First-principles data

compound, case, method, remark, result
amorphous SiO2 with 4.1 F per nm², "bis(cyclopentadienyl)ruthenium adsorbed, 1.45 nm² cell, gas at 10 Pa", transition-state theory on r2SCAN+rVV10, not checked against measurements; one patch of a glass that a learned potential made; the slab has a lower form, "log10 of the equilibrium fractional coverage by the intact molecule, ignoring reactions (250 °C) -7.1"
"chlorinated monoclinic HfO2(-111), with 2.3 terminal Cl and 6.9 bridging Cl per nm²", "reaction Cl* + Hf(NEtMe)4 → NEtMe* + HfCl(NEtMe)3 (Hf(NEtMe)4 = tetrakis(ethylmethylamido)hafnium), 1.31 nm² cell, gas at 10 Pa", transition-state theory on r2SCAN+rVV10, not checked against measurements; includes the strain of a crowded layer, Arrhenius activation energy of desorption of the gaseous product (250 °C) 0.63 eV; log10 of the prefactor of desorption of the gaseous product in s⁻¹ (250 °C) 17.4; log10 of the rate constant of desorption of the gaseous product in s⁻¹ (250 °C) 11.3
(0001) facet of hexagonal La2O3 bearing 10.0 hydroxyl (OH) groups per square nanometer, "tetrakis(dimethylamido)hafnium adsorbed on a full inhibitor layer of butanethiol (bound by BuSH + OH* → C4H9S* + H2O; 5.8 per nm²), less one molecule per cell,, 1.20 nm² cell", rev-vdW-DF2//r2SCAN+rVV10, "not checked against measurements; the slab has a lower form; the surface has many forms, and lower ones may exist", molecular adsorption energy (negative if bound) -0.62 eV
clean Ir(111), "reaction MoF6 → MoF5* + F*, 1.02 nm² cell", optB88-vdW//r2SCAN+rVV10, r2SCAN+rVV10 missed its lab check on barriers; a higher saddle may lie on the way; the saddle may be that of another motion, transition-state energy (relative to the separated reactants) -0.23 eV
clean (111) face of CoSi2 exposing a Si-Co-Si triple layer, "reaction HfCl4 → HfCl3* + Cl* at a full inhibitor layer of (dimethylamino)trimethylsilane (bound by SiMe3(NMe2) → SiC5H14N* + H*; 2.7 per nm²), less one molecule per cell,, 1.10 nm² cell, gas at 10 Pa", transition-state theory on rev-vdW-DF2//r2SCAN+rVV10, "not checked against measurements; from a constrained structure, not a true saddle; the product can fall back, so it assumes a further step that takes 1 s; the top may be a constrained point on the way into the layer; with estimated vibrations", "log10 of the net rate per site in s⁻¹, ignoring competing reactions (150 °C) -4.9; log10 of the net rate per site in s⁻¹, ignoring competing reactions (250 °C) -6.5; log10 of the net rate per site in s⁻¹, ignoring competing reactions (350 °C) -7.5"
clean Cu(111), "dicarbonyl(cyclopentadienyl)cobalt adsorbed on a full inhibitor layer of aniline (bound by aniline → C6H6N* + ½ H2; 5.4 per nm²), less one molecule per cell,, 1.48 nm² cell, gas at 10 Pa", transition-state theory on r2SCAN+rVV10, not checked against measurements; with estimated vibrations, "log10 of the equilibrium fractional coverage by the intact molecule, ignoring reactions (250 °C) -9.7"
clean TiN(100) surface, "MoCl5 adsorbed on a full inhibitor layer of benzaldehyde (bound by benzaldehyde → benzaldehyde*; 2.2 per nm²), 1.78 nm² cell", r2SCAN+rVV10, -, shortest distance from the molecule's Cl to the surface's Ti 2.46 Å; height of the precursor's Mo above the undisturbed layer's top heavy atom 0.2 Å; net Bader charge of the adsorbed molecule -1.50 e
clean Ru(0001), "reaction C4H11OSi* + H2 → SiMe3(OMe) + H* at a full inhibitor layer of methoxytrimethylsilane (bound by SiMe3(OMe) → SiC4H11O* + ½ H2; 2.5 per nm²), 1.57 nm² cell", r2SCAN+rVV10, this method missed its lab check on layers' densities and losses; some of the layer's molecules broke further as it was packed, reaction energy (from the separated reactants to the adsorbed products) -0.64 eV; reaction energy (from the separated reactants to the separated products) 0.18 eV; desorption energy of the gaseous product 0.82 eV
hydroxylated wurtzite ZnO(0001) (5.6 bridging OH/nm²), "reaction [C6H6N]* + MoCl5 → Cl* + [C6H6N]MoCl4 at a full inhibitor layer of aniline (bound by aniline + OH* → C6H6N* + H2O; 4.9 per nm²), less one molecule per cell,, 1.44 nm² cell", optB88-vdW//r2SCAN+rVV10, not checked against measurements; other bonds change too; the polar slab has an unscreened field; the reference layer relaxed to a lower form, reaction energy (from the separated reactants to the separated products) -0.26 eV
bare W(110), "reaction Hf(NMe2)4 → C8H23HfN4* + H* (by C-H scission; Hf(NMe2)4 = tetrakis(dimethylamido)hafnium) at a full inhibitor layer of pinacolborane (bound by HBpin → BC6H12O2* + ½ H2; 2.7 per nm²), less one molecule per cell,, 1.48 nm² cell", optB88-vdW//r2SCAN+rVV10, not checked against measurements, "transition-state energy (relative to the separated reactants) -0.53 eV; activation barrier (from the adsorbed state) 0.85 eV; shift of the transition-state energy by the inhibitor (inhibited less uninhibited surface, each at its best site) 2.40 eV"
clean Mo(110), "reaction MoF6 → MoF4* + F* + F* at a full inhibitor layer of butanethiol (bound by BuSH → C4H9S* + ½ H2; 5.9 per nm²), 1.54 nm² cell, gas at 10 Pa", transition-state theory on r2SCAN+rVV10, "not checked against measurements; each molecule is taken to wait as the bound ion; from a constrained structure, not a true saddle; the inhibitors move aside, over an unknown barrier; the top may be a constrained point on the way into the layer; with estimated vibrations", log10 of the reverse rate constant in s⁻¹ (400 °C) 0.7
"β-Si3N4(0001) with 6.0 OH and 6.0 NH per nm², carrying the product of O-H* + Mo(NMe2)4 → O-Mo(NMe2)3* + HNMe2", "H2 adsorbed, 1.50 nm² cell", HSE06-D3(BJ)//r2SCAN+rVV10, not checked against measurements; a bond of the adsorbed molecule is much longer than in the gas; the precursor's own reaction is doubtful; the slab has a lower form, molecular adsorption energy (negative if bound) 0.22 eV
amorphous WO3 with 4.1 OH per nm² (a model of tungsten's native oxide), "reaction C4H10O3P* + H2 → BuPO3H2 + H* at a full inhibitor layer of butylphosphonic acid (bound by BuPO3H2 + OH* → PC4H10O3* + H2O; 1.4 per nm²), 1.46 nm² cell", r2SCAN+rVV10, this method missed its lab check on layers' densities and losses; one patch of a glass that a learned potential made, reaction energy (from the separated reactants to the adsorbed products) 1.25 eV
amorphous Al2O3 with 7.2 OH per nm², "reaction [C8H17O3P]H* + MoO2Cl2 → [C8H17O3P]MoO2Cl* + HCl at a full inhibitor layer of octylphosphonic acid (bound by OctPO3H2 → OctPO3H2*; 4.5 per nm²), less one molecule per cell,, 1.11 nm² cell", rev-vdW-DF2//r2SCAN+rVV10, "not checked against measurements; from a constrained structure, not a true saddle; one patch of a glass that a learned potential made; the products lie above the transition state; the reference layer relaxed to a lower form; the slab has a lower form", transition-state energy (relative to the separated reactants) -0.11 eV
silicon (100)-(2×1) surface in which every dimer carries one OH group and one hydrogen atom (OH always on the same side of the row), "reaction Ru(dmbd)(CO)3 → Ru(dmbd)(CO)2* + CO (Ru(dmbd)(CO)3 = tricarbonyl(2,3-dimethylbutadiene)ruthenium), 1.18 nm² cell, gas at 10 Pa", transition-state theory on r2SCAN+rVV10, not checked against measurements; with estimated vibrations, Arrhenius activation energy of desorption of the gaseous product (250 °C) 0.09 eV; log10 of the prefactor of desorption of the gaseous product in s⁻¹ (250 °C) 13.3; log10 of the rate constant of desorption of the gaseous product in s⁻¹ (250 °C) 12.4
"hydroxylated rutile SnO2(110), with 4.7 terminal OH and 4.7 bridging OH per nm²", "reaction O-H* + HfCl4 → O-HfCl3* + HCl, 1.29 nm² cell, gas at 10 Pa", transition-state theory on r2SCAN+rVV10, not checked against measurements; sensitive to the slab's thickness, Arrhenius activation energy of desorption of the gaseous product (250 °C) 0.35 eV; log10 of the prefactor of desorption of the gaseous product in s⁻¹ (250 °C) 15.5; log10 of the rate constant of desorption of the gaseous product in s⁻¹ (250 °C) 12.1